Formula; Symmetry; System; Theory; ΔE_f [eV]
CNNbTa; P3m1; neutral N vacancy (VN) (next to 6 Nb), pure-element reservoirs, 32-atom supercell; PET-OMAD-S (machine-learned potential); 1.33
AsSb3Se3; R3m; neutral antisite Se on the Sb sublattice (SeSb), pure-element reservoirs, 28-atom supercell; DFT-PBEsol; 0.40